Formula & Space group & System & Theory & Result \\
\hline
trigonal PtNi$_2$CuAl$_6$ & P3m1 & (11$\bar{2}$0)-oriented surface, 6.1 Å thick film & r²SCAN & work function Φ 4.76 eV \\
trigonal ordered CdS$_{0.5}$Se$_{0.5}$ & P3m1 & (11$\bar{2}$0)-oriented surface, 4.3 Å thick film & PBE+D3(BJ) & electron affinity χ 3.79 eV \\